Computed values

Compound & Symmetry & Case & Functional & Remark & Result \\
\hline
gaseous AlCl3(C2H4)⁻ & - & doublet, anion of: trichloro(ethylene)aluminium & ωB97X-D3(BJ) & - & E$_{ZPE}$ 1.500 eV \\
amorphous InGaZnO_x (In/Ga/Zn molar ratio 3/1/1) & - & In atom (bonded to 5 O; 3.37 Å from the defect) at an O vacancy holding one H (charge -1; as H on metal; the missing O was bonded to 2 In and 1 Zn; nearest metals Ga at 1.1 Å, Zn at 1.8 Å, Zn at 2.0 Å, In at 3.3 Å and Zn at 3.4 Å) & DFT-r2SCAN & such values missed their lab check, which had only other elements; a learned potential made the glass; it may ionize in a larger cell; metals trap two of the electrons, and in HSE06 such forms are almost never as stable as charge +1 & ¹¹⁵In quadrupolar coupling constant C_Q 222 MHz; asymmetry parameter η of the electric field gradient tensor 0.72 \\
gas-phase reaction Al(CH3CH(CH2)CH3)2(N(CH3)2) → Al(CH3CH(CH2)CH3)(N(CH3)2)(CH3) + CH3CHCH2 & - & - & r²SCAN-D4//PBE0-D3(BJ) & not checked against measurements & enthalpy of reaction at 298 K 77.9 kJ/mol \\
β-Si$_{3}$N$_{4}$ & - & silicon–hydrogen complex ($\mathrm{Si_{N}}$–$\mathrm{H_{i}}$), charge +1, spin 1/2, on the N site with 3 Si at a mean 1.74 Å, about Cs symmetry, nucleus: N with 3 Si at 1.72 to 1.75 Å, 2.9 Å from the atom with the most spin, mean of 2 alike & PBEsol on HSE06 geometries & this charge is never the stable one & isotropic hyperfine parameter A$_{iso}$ of ¹⁴N 6.58 MHz; ¹⁴N anisotropic hyperfine constant b (A∥ = a + 2b) 1.46 MHz; quadrupolar coupling constant C$_{Q}$ for nitrogen-14 -2.29 MHz; local spin population from Voronoi analysis 0.029 electrons \\
periodic (001) heterostructure of alternating SrTiO$_{3}$ and CaZrO$_{3}$ perovskite layers & - & 1 and 1 cation planes in turn, stress-free, space group Pc & HSE06 on r²SCAN+rVV10 geometries & not checked against measurements & computed E$_{gap}$ 4.4 eV \\
N_O defect in amorphous InGaZnO$_{4}$ with a low mass density of 4.75 g cm⁻³ & - & at an O site originally bonded to Ga at 1.84 Å, In at 2.04 Å, In at 2.11 Å, Fermi level at the conduction band minimum, against ½N2 and ½O2 & DFT-HSE06 & a learned potential made the glass; not checked against measurements, and a related check on crystals missed; one site in one model & E^f (q = +1) 6.33 eV; E^f (q = -1) 4.05 eV \\
gaseous MoO2Br2 & - & name: dibromodioxomolybdenum & ωB97M-V//ωB97X-D3(BJ) & not checked against measurements & vertical IP 11.24 eV; adiabatic ionization potential 10.97 eV; vertical electron affinity 2.30 eV; AEA 2.90 eV \\
AlFI$_{2}$* on Al/Ni-terminated NiAl(110) & - & - & rev-vdW-DF2 & this method missed its lab check; a bond is so stretched that an adsorbate may be little more than its pieces; some starts fell apart, so it may be short-lived & ΔE$_{ads}$ (negative for stable adsorption) -2.18 eV; reaction energy to form it from solid aluminum and gaseous HF, HI and H$_{2}$ -5.21 eV \\
hexagonal wurtzite Zn$_{0.67}$Mg$_{0.33}$O with 4.17% anion-site S doping & - & stress-free, one quasi-random Zn32Mg16O46S2 cell & DFT-r2SCAN & not checked against measurements & √(C$_{33}$^D/ρ) 6.78 km s⁻¹ \\
AlN & P6$_{3}$mc & wurtzite structure, under a constant hydrostatic pressure of 4 GPa, in tension along [2-1-10], other stresses relaxed, stress and strain counted from the hydrostatic state & DFT-r2SCAN & - & minimum Al–N distance at maximum stress among atoms that are neighbors in the unstrained crystal 1.89 Å; d$_{max}$(Al–N) at peak stress over pairs that are neighbors at zero strain 1.96 Å \\
Si–N bond-breaking reaction between HF$_{2}$⁻ and a cluster mimicking silicon nitride (Si(NH$_{2}$)$_{2}$(OH)-N(SiH$_{3}$)$_{2}$) under aqueous conditions & - & 3 further explicit waters, etchant at 1 mol/L, associative path & r²SCAN-D4/SMD//B3LYP-D4 & this method missed its lab check; probably overstates the barrier, as another protonated group would leave first; ωB97M-V's Si-N barriers are far below those from measured etch rates & Gibbs free energy barrier at 25 °C (largest rise from the reactants or any preceding minimum) 54.8 kJ/mol; log10(k$_{Eyring}$/s⁻¹) per bond at 25 °C with 1 mol/L etchant 3.2 \\
Si$_{0.5}$Ge$_{0.5}$(100)-(2×1) slab whose dimer atoms each carry one H & - & intact adsorbed ZrCl4, coverage 0.82 per nm² & r²SCAN on r²SCAN+rVV10 geometries & one random arrangement of the alloy & ΔE$_{vac}$ relative to the adsorbate-free surface 0.40 eV \\
the first transition state in the aqueous cleavage of the Si-O bond of Si(OH)3-OB(OH)3⁻ (a cluster model of borosilicate glass) by water & - & 3 further explicit waters, in pure water, associative path; at this point: Si-O forms and H transfer & B3LYP-D4/C-PCM & - & Si-O bond distance (bond to the leaving group) 1.649 Å; imaginary frequency magnitude 656 cm^-1; incipient Si–O bond length 1.882 Å; attack angle relative to the bond to the leaving group 92 degrees \\
a-InGaO (In:Ga = 1:5) & - & O atom (bonded to 3 Ga; 2.84 Å from the defect) at an O vacancy holding one H (charge +1; as H on metal; the missing O was bonded to 1 In and 2 Ga; nearest metals Ga at 1.8 Å, In at 2.2 Å, Ga at 2.3 Å, Ga at 3.4 Å and Ga at 3.7 Å) & DFT-r2SCAN & not checked against measurements; a learned potential made the glass; without the cell's charged background, about 0.2 eV higher per unit of positive charge; with the core hole its sign may differ & O 1s BE shift (initial state only) vs. mean O BE of the defect-free film 0.52 eV; initial-state O 1s core-level shift (CLS) from the same atom's binding energy in the pristine structure 0.10 eV \\
adsorbate-free Si(001)-2×1 with SB steps in the rebonded configuration & - & reaction SiHCl3(g) → SiCl3* + H* (dissociative adsorption) at the two atoms of the upper terrace's last dimer (bare Si and bare Si), 4.73 nm² cell & HSE06-D3(BJ)//r²SCAN+rVV10 & r2SCAN+rVV10 missed its lab check on barriers; the steps were kept buckled, though a level form with spins is lower in some methods & activation barrier relative to the adsorbed state 0.45 eV; E$_{TS}$ relative to separated reactants -0.17 eV; reverse reaction barrier 2.35 eV; E$_{a}$,overall (largest energy increase from any state to a later one) 0.45 eV \\
N on O's site in amorphous In-Ga-Zn oxide (In:Ga:Zn = 1:2:1) & - & at an O site originally bonded to Ga at 1.82 Å, Ga at 1.85 Å, Ga at 2.09 Å & HSE06 (relaxed in HSE06) & a learned potential made the glass; not checked against measurements, and a related check on crystals missed; one site in one model; includes a lasting rearrangement of the glass & E$_{c}$ − ε(+1/0) 0.22 eV; E$_{c}$ − ε(0/−1) 0.95 eV; ε(+1/−1) − E$_{v}$ 2.03 eV; ε(+1/0) − E$_{v}$ 2.39 eV; ε(0/−1) − E$_{v}$ 1.66 eV \\
dissociative attachment process e + SnHBr → Br + SnH⁻ in the gas phase & - & - & B2GP-PLYP-D3(BJ)//ωB97X-D3(BJ) & not checked against measurements & thermochemical threshold at 0 K 2.25 eV \\
aqueous GeH$_{2}$(OH)-SGeH$_{3}$ + H$_{3}$PO$_{4}$ reaction (Ge–S cleavage, GeS$_{2}$ cluster model) & - & 3 further explicit waters, etchant at 1 mol/L, direct path with no adduct & LC-ωPBE-D3(BJ)/SMD//B3LYP-D4 & this method missed its lab check & Gibbs free energy barrier at 25 °C (largest rise from the reactants or any preceding minimum) 85.2 kJ/mol; log10(k$_{Eyring}$/s⁻¹) per bond at 25 °C with 1 mol/L etchant -2.1 \\
Ge & Fd$\bar{3}$m & ordered Si-for-Ge substitution (1 per 2 Ge sites), neutral GeSi cell of symmetry F-43m, in shear on (111) along [11-2], other stresses relaxed & DFT-PBEsol & - & shear stress (true) at 1.4% applied shear strain 0.68 GPa; shear stress (true) at 3.5% applied shear strain 1.63 GPa; shear stress (true) at 7% applied shear strain 3.02 GPa; shear stress (true) at 10.5% applied shear strain 4.09 GPa; shear stress (true) at 14% applied shear strain 4.91 GPa; shear stress (true) at 17.5% applied shear strain 5.47 GPa \\
diffusion of the Sc vacancy along the Σ5 (210)[001] symmetric tilt grain boundary in L12 Al3Sc & - & - & RPBE & not checked against measurements & migration barrier along [001] 1.74 eV; migration barrier along [1$\bar{2}$0] 2.26 eV; lowest-direction migration energy relative to bulk -1.49 eV; migration barrier in the easiest direction minus the bulk's, plus the segregation energy -1.75 eV \\
InCl(OH$_{2}$)⁺ formation from gas-phase InCl$_{2}$(OH$_{2}$) (e⁻ + InCl$_{2}$(OH$_{2}$) → InCl(OH$_{2}$)⁺ + Cl + 2e⁻) & - & - & ωB97M-V//ωB97X-D3(BJ) & not checked against measurements & thermochemical threshold at 0 K 10.71 eV \\
zinc-blende InP & F-43m & W on In's site & r²SCAN+rVV10 with HSE06 band edges & - & no-phonon line energy for hole trapping by the defect in charge state 0 1.15 eV; E$_{rel}$ (h⁺ capture at q = 0) 0.10 eV; free-to-bound emission linewidth at room temperature (hole capture in charge state 0) 0.17 eV \\
gaseous Sn(allyl)Cl3 & - & name: (allyl)trichlorotin & ωB97X-D3(BJ) & - & Hirshfeld charge of the tin atom 0.56 e; net Hirshfeld charge on the allyl ligand -0.01 e; Hirshfeld atomic charge of each Cl -0.18 e \\
gas-phase silyl group transfer between CuCl and SiHCl$_{3}$ producing Cu(SiCl$_{3}$) and HCl & - & - & PW6B95-D3(BJ)//ωB97X-D3(BJ) & not checked against measurements & Δ‡H at 298 K (singlet PES, referenced to separated reactants) 79.6 kJ/mol \\